Computed values

clean Pd(111) surface after uptake of 11.4 F atoms/nm², 0.79 nm² cell
functional: r²SCAN+rVV10
remark: a rebuilt layer, which a real surface needn't reach; from a provisional projection; its electronic state is in doubt; r2SCAN+rVV10's magnetism here may be an artefact
mean ICOHP of the intact back bonds to Pd before the modification (surface Pd bonded to 2 F of the added atoms): -0.91 eV
mean ICOHP of the intact back bonds to Pd after the modification (surface Pd bonded to 2 F of the added atoms): -0.78 eV